{"compound": "intermetallic Nb4W3", "space_group": "P1", "system": "neutral W on the Nb site (site 2 of 4), 35-atom cell", "method": "HSE12", "DOS within ~0.4 eV of E_F [states/eV per atom]": 0.617}
{"compound": "Mg2Zn3CdSe4Te2", "space_group": "Cm", "method": "MACE-MPA-0 (machine-learned potential)", "S-wave velocity of the polycrystalline material [km s⁻¹]": 1.974, "θ_D^el [K]": 217.0}
{"compound": "intermetallic Co5Ga4Al (101)", "space_group": "P4/mmm", "system": "11.1 Å film", "method": "r²SCAN", "remark": "doubtful", "WF [eV]": 4.16}
{"compound": "CdCu2SiSe3Te (010)", "space_group": "Cm", "system": "12.3 Å film", "method": "PBEsol", "IP [eV]": 5.28}
{"compound": "intermetallic FePt4Pd4 (100)", "space_group": "I4/mmm", "system": "8.2 Å film", "method": "vdW-DF-cx", "DOS within ~0.2 eV of E_F [states/eV per atom]": 1.352, "spin polarisation near the Fermi level [%]": -13.64, "largest local spin magnetic moment μ_spin [μ_B]": 3.251}
{"compound": "intermetallic Ca2LaIr", "space_group": "Pnma", "method": "PBEsol", "V/N [Å^3/atom]": 29.3}
{"compound": "BaSrSb2H2", "space_group": "P1", "method": "PBEsol", "V/N [Å^3/atom]": 26.1}
{"compound": "NaMgSb", "space_group": "P4/nmm", "system": "(101) surface, 11.8 Å film", "method": "PBEsol+D3(BJ)", "IP [eV]": 4.67}
{"compound": "intermetallic Sc3CoAl5", "space_group": "Amm2", "system": "substitutional Ir on the Co site, 1 in 4", "method": "LDA", "remark": "doubtful: it includes the strain energy of another functional's geometry", "substitutional energy [eV]": -1.07}
{"compound": "intermetallic AuAg2Sn", "space_group": "P4/mmm", "system": "substitutional In on the Ag site, 1 in 16", "method": "SevenNet-0 (machine-learned potential)", "substitutional energy [eV]": 0.11}
{"compound": "intermetallic Fe4Ni (10-11)", "space_group": "R-3m", "system": "8.4 Å film", "method": "r2SCAN+rVV10", "surface energy [J/m²]": 2.71}
{"compound": "titanium disilicide (TiSi2)", "space_group": "P3212", "system": "substitutional Bi on the Ti site, 1 in 9", "method": "r2SCAN+SOC", "remark": "doubtful: it includes the strain energy of another functional's geometry", "substitutional energy [eV]": 5.74}
{"compound": "iridium monoboride (IrB)", "space_group": "P4/nmm", "method": "OFR2", "DOS within ~0.2 eV of E_F [states/eV per atom]": 0.327, "⟨v_F⟩ [10⁵ m/s]": 5.267}
{"compound": "CrAgO3F", "space_group": "C2/m", "method": "DD-RSH-CAM", "theoretical maximum bandgap in the neighbourhood of the Fermi energy [eV]": 4.098, "theoretical energy separation between the highest filled and lowest empty states [eV]": 4.098}
{"compound": "strontium titanium aluminum oxide (Sr3Ti2AlO9)", "space_group": "P-3m1", "system": "neutral Ti vacancy defect, 45-atom cell", "method": "WC", "DOS within ~0.4 eV of E_F [states/eV per atom]": 0.649}
{"compound": "niobium vanadium nitride (Nb3VN4)", "space_group": "P3m1", "system": "(11-20) surface, 7.8 Å film", "method": "LDA", "WF [eV]": 4.10}
{"compound": "Cd5Se4Te", "space_group": "I-4", "method": "r²SCAN", "a-axis length [angstrom]": 9.827, "c [angstrom]": 6.218}
{"compound": "iridium indium oxide (Ir2InO6)", "space_group": "P-31m", "system": "(11-20) surface, 7.7 Å film", "method": "SevenNet-l3i5 (machine-learned potential)", "remark": "doubtful: the cells may differ in a second way, such as a distortion that only some of them made, so their differences needn't come from the stated change", "surface energy [J/m²]": 1.20}
{"compound": "intermetallic NdCuAl3", "space_group": "I4mm", "method": "PBEsol", "a-axis length [angstrom]": 4.183, "c [angstrom]": 10.60, "mass density [g/cm³]": 5.170, "mean nearest-neighbor separation [angstrom]": 2.545, "minimum nearest-neighbour distance [angstrom]": 2.367}
{"compound": "zirconium nickel germanide (Zr2NiGe2)", "space_group": "C2/m", "system": "substitutional Pd on the Ni site, 1 in 6", "method": "vdW-DF-C09", "DOS within ~0.4 eV of E_F [states/eV per atom]": 0.530}
{"compound": "chalcopyrite-type CuPN2", "system": "substitutional Sn on the P site, 1 in 10", "method": "r²SCAN", "a-axis length [angstrom]": 4.491, "c [angstrom]": 7.873, "average distance from the impurity site to the 4 nearest atoms [angstrom]": 2.005, "relative variation of the volume per atom [%]": 3.732}
{"compound": "CuI2Cl", "space_group": "P21/m", "method": "PBEsol", "hole effective mass (harmonic mean over directions) [m_0]": 1.546, "G_VRH [GPa]": 10.05, "E_VRH [GPa]": 25.68, "Γ-point frequency of the computational cell's topmost phonon branch [cm^-1]": 221.1, "VRH Poisson's ratio": 0.277, "longitudinal wave velocity of the polycrystalline aggregate [km s⁻¹]": 2.552}
{"compound": "intermetallic Y2RhNi3Ga4", "space_group": "C222", "system": "substitutional Hg on the Ga site (site 1 of 3), 1 in 12", "method": "r²SCAN", "DOS within ~0.4 eV of E_F [states/eV per atom]": 0.584}
{"compound": "barium strontium calcium oxide (Ba4SrCaO6)", "space_group": "C2/m", "method": "r²SCAN", "V/N [Å^3/atom]": 19.3}